{"formula": "δ-AlO(OH)", "sg": "Pmn2_1, no. 31", "xc": "B3LYP", "formation energy [eV/atom]": -2.48, "expt.": "AlO(OH) (boehmite, Cmcm): formation enthalpy -987.4 kJ/mol, or -2.558 eV/atom (298 K)"}
{"formula": "CaTa4O11 (calcium tantalum oxide)", "sg": "P6_322, no. 182", "xc": "HSE06, corrected for spin-orbit coupling", "formation energy [eV/atom]": -3.06}
{"formula": "γ′-Fe4N", "sg": "Pm-3m, no. 221", "xc": "rVV10", "formation energy [eV/atom]": 0.00, "expt.": "formation enthalpy -10.67 kJ/mol (298 K)"}
{"formula": "TmAu2", "sg": "I4/mmm", "xc": "RPBE", "formation energy [eV/atom]": -0.88}
{"formula": "body-centered cubic Ag3PO4", "xc": "rVV10", "formation energy [eV/atom]": -1.15, "expt.": "formation enthalpy -988.31 kJ/mol"}
{"formula": "K2Hg(CN)4", "sg": "Fd-3m", "xc": "LAK", "formation energy [eV/atom]": 0.02, "expt.": "formation enthalpy -0.0303 eV/atom"}
{"formula": "tetragonal CsAuCl3 perovskite", "sg": "I4/mmm", "xc": "BEEF-vdW", "formation energy [eV/atom]": -1.21}
{"formula": "HgCl2 (mercury chloride)", "sg": "Pnma, no. 62", "xc": "r2SCAN-L", "formation energy [eV/atom]": -0.76, "expt.": "formation enthalpy -53.4 kcal/mol (291 K)"}
{"formula": "B20 RuGe", "sg": "P2_13, no. 198", "xc": "optB86b-vdW", "formation energy [eV/atom]": -0.26}
{"formula": "chalcopyrite CuGaSe2", "xc": "HSE06+D3", "formation energy [eV/atom]": -0.59, "expt.": "formation enthalpy -316.6 kJ/mol"}
{"formula": "Tl4CdI6 (thallium cadmium iodide)", "sg": "P4/mnc, no. 128", "xc": "BLYP", "remark": "it relaxed far from the starting structure", "formation energy [eV/atom]": -0.70}
{"formula": "Cu3CdTi4O12 (copper cadmium titanium oxide)", "sg": "Im-3, no. 204", "xc": "HSEsol", "formation energy [eV/atom]": -2.30}